{"compound": "SnGeSb4Te4Se4", "system": "isolated sheet", "method": "r2SCAN meta-GGA", "remark": "doubtful: it includes the strain energy of another functional's geometry", "E_mix (reference: SnGeSb4Te8 and SnGeSb4Se8 sheets of the same type) [meV/atom]": 15.62}